Calculated properties

We ran PBEsol on GeSbTa (space group P4/nmm) and found that its E_form is -0.26 eV per atom.